- Ba8 P2 Pd1 Pt1 (space group C2/m): hybrid DFT (HSE06) (remark: doubtful: the cell may not be fully relaxed) energy of mixing from Ba4PtP and Ba4PdP in the P2/m structure -0.497 meV/atom